{"compound": "PbS", "space_group": "Cmcm", "system": "under 8 GPa pressure", "method": "HSE06", "photon energy at which the absorption coefficient reaches 10 μm⁻¹ [eV]": 2.070, "reflectance R at λ = 589 nm [%]": 43.72, "index of refraction n for 589 nm light": 4.847, "Im(ñ) at 589 nm": 0.509, "index of refraction n for 193 nm light": 1.344, "Im(ñ) at 193 nm": 2.294, "observed": "PbS (Fm-3m) at ambient pressure: refractive index = 4.3 (at 632 nm, 298 K)"}
{"compound": "F6IrRb", "space_group": "R-3m", "method": "SevenNet-0 (machine-learned potential)", "average volume per atom [Å³/atom]": 17.4}